1. tetragonal Pd5SnSi (P4/mmm): PBEsol+SOC phonon energy below which half of the resistivity at 77 K lies 10 meV